[Ni(C2H7O7P2)(H2O)5]⁺(aq), octahedral, triplet, ligand bound by 1 phosphoryl O, protonated at alcohol O and phosphoryl O ×3; ligand, in any protonation state: 1-hydroxyethane-1,1-diphosphonate | B3LYP-D4/C-PCM with no outer waters | length of the O–H bond to the most positive H atom 0.974 Å | zero-point energy (ZPE) 643.1 kJ/mol | CN of Ni 6